First-principles data

r2SCAN on r2SCAN+rVV10 geometries predicts that the reaction La-O + H2O → La-OH + H-O of one molecule with one La-O bond in amorphous LaAlO3 (at one 2.5 Å bond picked as typical, with the attacked La bonded to 8 O, and the leaving O to 1 Al and 3 La at angles of 92°, 98° and 104° to the bond) (remark: the same calculation in r2SCAN+rVV10 missed its lab check on reaction energies; a learned potential made the glass; other bonds change too; the search is unsure in glasses with a metal; the attacked bond doesn't fully break) has a ΔEr with respect to the isolated gas molecule and the empty glass host (exothermic if < 0) of -0.08 eV.